Simulation summary

WNbS4 in Cm was studied in PBE+D3(BJ), where its heat of formation equals -1.06 eV atom⁻¹.